DFT results

formula & symmetry & functional & ΔE$_{f}$ [eV/atom] \\
\hline
GaAl5P5As & Cm & PET-OMAD-S (machine-learned potential) & -0.52 \\
Na$_{4}$GaI$_{5}$ & C2/m & PET-MAD-S 1.6 (machine-learned potential) & -1.35 \\
Zr$_{2}$N & R$\bar{3}$m & HSE06 & -1.26 \\
Mg$_{6}$In$_{2}$O & P4/mmm & HSE06 & -0.56 \\